{"compound": "AlGa₃B₄N₄P₄", "space_group": "P6̄m2, #187", "method": "HSE06@PBE", "calculated smallest direct gap [eV]": 0.825}
{"compound": "Pb₅Si₃", "space_group": "R3m, #160", "method": "DFT-PBEsol", "formation energy [eV/atom]": 0.44}
{"compound": "ordered Hf₀.₅Zr₀.₅O₂", "space_group": "Pc, #7", "system": "under 16 GPa pressure", "method": "GLLB-SC", "remark": "doubtful", "electron effective mass [m_e]": 0.99}
{"compound": "In2AlP3", "space_group": "P3m1", "system": "on the lattice of In2AlAs3", "method": "DFT (LDA)", "shear modulus (Hill average) [GPa]": 35.66, "Young's modulus (Hill average) [GPa]": 84.92, "elastic constant C11 [GPa]": 97.66, "elastic constant C12 [GPa]": 22.46, "elastic constant C13 [GPa]": 16.09}
{"compound": "ZrZn3", "space_group": "Pm-3m", "method": "WC", "volume [Å³/atom]": 16.1}
{"compound": "VTa2NbC4", "space_group": "Pmm2", "system": "-2.25% uniaxial strain along [100], other dimensions held", "method": "DFT-r2SCAN", "remark": "doubtful: the average over energy may be far from the value at the Fermi level itself, and can even change the other way", "density of states within about 0.2 eV of the Fermi level [states/eV per atom]": 0.388}
{"compound": "TiTaGe₂", "space_group": "Pmm2, #25", "method": "DFT-PBEsol", "density of states within about 0.2 eV of the Fermi level [states/eV per atom]": 0.448, "mean Fermi velocity [10⁵ m/s]": 5.714}
{"compound": "CdHg₂Zn₂S₅", "space_group": "Imm2, #44", "system": "(010)-plane biaxial strain: +1.5%", "method": "HSE06@PBE", "calculated smallest direct gap [eV]": 1.528}
{"compound": "Co5Pt3Ni2", "space_group": "P2/m", "method": "MACE-MPA-0 (machine-learned potential)", "bulk modulus [GPa]": 228}
{"compound": "InGaAl₂O₆", "space_group": "R3, #146", "system": "(101̄0)-plane biaxial strain: -2%", "method": "DFT-PBE", "volume [Å³/atom]": 9.9}
{"compound": "RuIr₃O₈", "space_group": "R3̄, #148", "method": "DFT-PBEsol", "lattice constant a [Å]": 6.877, "lattice constant c [Å]": 8.419, "density [g/cm³]": 11.64, "mean distance to the nearest neighbour [Å]": 1.982}
{"compound": "CdHgSTe", "space_group": "P3m1, #156", "system": "uniaxially strained by +1% along [0001]", "method": "SevenNet-0+D3(BJ) (machine-learned potential)", "energy relative to the unstrained cell [meV/atom]": 0.348, "uniaxial stress, positive in tension [GPa]": 0.370}